With r2SCAN+rVV10, we obtain for the etch step (*O)Si(OH)3 + H2O(g) + H2O(g) → *OH + H2O(g) + Si(OH)4(g) (H2O breaking the last Si-O back bond, with a second H2O as the proton's relay; once the site has reacted with 2 H2O) on SiO2 (amorphous, free surface OH: 1.4 nm⁻²) (initial d(Si-O) = 1.62, 1.63, 1.63, 1.64 Å at the reacting Si, 1.64 Å bond broken, cell area 1.45 nm²) (remark: one patch of a glass that a learned potential made; one site of one small amorphous model; the surface is metastable, as it has a lower form) a length of the new O-H bond in the product of 0.96 Å.